Simulation summary

HSE06 gives NiSrSi [P4/nmm] a density of states within about 0.2 eV of the Fermi level of 0.513 states/eV per atom.
r²SCAN-L predicts that ZnPd₃ [Pm3̄m] (+0.75% biaxial strain parallel to (001)) has a density of states within about 0.2 eV of the Fermi level of 1.067 states/eV per atom, a mean Fermi velocity of 3.454 10⁵ m/s, an energy relative to the unstrained cell of 0.035 meV/atom and a mean in-plane stress, positive in tension of 0.463 GPa.
BEEF-vdW gives Zn₃NiAl₄ [P4/mmm] a density of states within about 0.2 eV of the Fermi level of 0.382 states/eV per atom.
LDA gives Sc3Ir2Cu [P4/mmm] (remark: doubtful) a density of states within about 0.2 eV of the Fermi level of 0.494 states/eV per atom.